Compound; Case; Functional; Remark; Result
NH2/H-terminated Si(100)-(2×1) (one of each per dimer, all NH2 on the same side of the dimer row); reaction MoCl5 → MoCl5* (in which the surface's Si-Si bond parts), 1.18 nm² cell; HSE06-D3(BJ)//r²SCAN+rVV10; "r2SCAN+rVV10 missed its lab check on barriers; its electronic state is in doubt"; ΔE_TS (vs. separated reactants) -0.96 eV
H-capped germanium (100)-(2×1) surface, one H on each atom of the dimers; reaction Mo(CO)6 → Mo(CO)5* + CO, 1.28 nm² cell, gas at 10 Pa; transition-state theory on rev-vdW-DF2//r²SCAN+rVV10; this method missed its lab check on sticking probabilities; "Arrhenius activation energy referenced to the adsorbed state at 250 °C 1.33 eV; log10 of the surface reaction rate constant relative to the adsorbed state, k in s⁻¹, T = 250 °C 0.9; log10 of the back-reaction rate constant in s⁻¹ at 250 °C 6.9; log10 of the reactive sticking probability at 250 °C -13.4"
amorphous HfO2 slab terminated by 6.7 F per nm²; "reaction MoCl5 → MoCl4* + Cl* at a full inhibitor layer of butanethiol (bound by BuSH + F* → C4H9S* + HF; 4.2 per nm²), less one molecule per cell,, 1.19 nm² cell, gas at 10 Pa"; transition-state theory on rev-vdW-DF2//r²SCAN+rVV10; "not checked against measurements; in the adsorbed product the ligand only bridges to the surface; one patch of a glass that a learned potential made; the product can fall back, so it assumes a further step that takes 1 s; the slab has a lower form; with estimated vibrations"; "log10(r_net / s⁻¹) per site at 250 °C, competing reactions neglected -12.0; log10(r_net / s⁻¹) per site at 400 °C, competing reactions neglected -12.3; log10(r_net / s⁻¹) per site at 550 °C, competing reactions neglected -12.5"
clean Ru(0001); "bis(cyclopentadienyl)dimethylhafnium adsorbed on a full inhibitor layer of bis(dimethylamino)dimethylsilane (bound by SiMe2(NMe2)2 → SiC6H17N2* + ½ H2; 1.9 per nm²), 1.57 nm² cell, gas at 10 Pa"; transition-state theory on r²SCAN+rVV10; "not checked against measurements; with estimated vibrations"; log10(equilibrium coverage) of the molecularly adsorbed species at 250 °C, as a fraction of sites and with reactions neglected -8.2